Simulation summary

formula	symmetry	theory	result
Tl8Bi	I4/mmm	r²SCAN	resistivity times mean free path along worst axis 17.3 ×10⁻¹⁶ Ω m²
LaPd2Ag	Pmmn	r²SCAN	nearest neighbours (Pd–Ag) 2.78 Å; nearest neighbours (La–Pd) 3.07 Å